DFT results

Crystal, Case, Theory, Remark, Molecular adsorption energy (negative if bound) [eV]
OH-terminated amorphous HfO2 (6.7 OH nm⁻²), "HfCl4 adsorbed on a full inhibitor layer of pinacolborane (bound by HBpin + H* → BC6H12O2* + H2; 3.3 per nm²), less one molecule per cell,, 1.19 nm² cell", ωB97M-V//r2SCAN+rVV10, not checked against measurements; it binds more strongly between the inhibitors; one patch of a glass that a learned potential made, -0.66